trigonal platinum zirconium nitride Pt2Zr5N4 (0001) surface (#164) by r2SCAN => surface energy σ 1.18 J m⁻²
tetragonal NaCa12Sn4SbTe18 (210) surface (#99) by r2SCAN => surface energy σ 0.39 J m⁻²
hexagonal Ba3Pt7Ag8 intermetallic (#189), (21-30) surface by r2SCAN => surface energy σ 1.15 J m⁻²
KMnS2 (I-42d), (101) surface, another cut by r2SCAN => surface energy σ 0.44 J m⁻²
monoclinic zinc beryllium sulfide Zn24Be3S26 (31-1) surface (#8) by r2SCAN => surface energy σ 0.54 J m⁻²
orthorhombic Fe13Pt3 intermetallic (#38), (111) surface by r2SCAN => surface energy σ 2.26 J m⁻²
monoclinic CdSnSbP (021) surface (#9) by r2SCAN+rVV10 => surface energy σ 0.57 J m⁻²
trigonal Cd2ZnTeSe2 (01-14) surface (#156) by r2SCAN+rVV10 => surface energy σ 0.47 J m⁻²
cubic RbBa7Sc4Nb4O24 (210) surface (#215) by PBEsol => surface energy σ 1.24 J m⁻²
triclinic yttrium tantalum tungsten oxide Y5TaWO12 (-121) surface (#2) by r2SCAN => surface energy σ 1.26 J m⁻²
Dy12TiSi11O41 (Cm), (110) surface by r2SCAN => surface energy σ 1.47 J m⁻²
tetragonal W2Co intermetallic (#136), (101) surface by r2SCAN => surface energy σ 3.35 J m⁻²
CsXe34I (P-6m2), (20-21) surface by r2SCAN+rVV10 => surface energy σ 0.08 J m⁻²
TiPt2Zn (I4/mmm), (114) surface by r2SCAN => surface energy σ 2.07 J m⁻²
TaTc24Sn4 (I-43m), (310) surface by r2SCAN => surface energy σ 2.47 J m⁻²
orthorhombic barium titanium oxide Ba2Ti3O8 (001) surface (#65) by r2SCAN => surface energy σ 0.95 J m⁻²
Pt6Sb (P63/m), (11-20) surface by r2SCAN => surface energy σ 1.18 J m⁻²
hexagonal manganese osmium silicide Mn2Os3Si (11-20) surface (#189) by r2SCAN => surface energy σ 2.23 J m⁻²
trigonal GeTe3 (02-21) surface (#164) by r2SCAN+rVV10 => surface energy σ 0.24 J m⁻²
monoclinic nickel niobium oxide NiNbO4 (60-1) surface (#12) by r2SCAN => surface energy σ 0.78 J m⁻²
tetragonal lithium barium titanium selenide Li2BaTiSe4 (001) surface (#121) by r2SCAN+rVV10 => surface energy σ 0.53 J m⁻²
AcNi2As2 (I4/mmm), (102) surface, no spin by r2SCAN => surface energy σ 0.82 J m⁻²
orthorhombic Be2SiS2Br4 (110) surface (#72) by r2SCAN => surface energy σ 0.03 J m⁻²
orthorhombic NaGaO2 (sodium gallate) (#62), (210) surface by r2SCAN+rVV10 => surface energy σ 1.03 J m⁻²